r2SCAN+rVV10 with HSE06 band edges run on trigonal BaSb₂O₆ (101̄2)/hexagonal GaN (112̄0) heterostructure finished: VBM of BaSb₂O₆ relative to GaN = -2.60 eV, CBM of BaSb₂O₆ relative to GaN = -0.939 eV
r2SCAN+rVV10 with HSE06 band edges run on monoclinic La₂SiO₅ (101̄)/monoclinic As₂Te₃ (001) heterostructure finished: VBM of La₂SiO₅ relative to As₂Te₃ = -2.69 eV, CBM of La₂SiO₅ relative to As₂Te₃ = 2.89 eV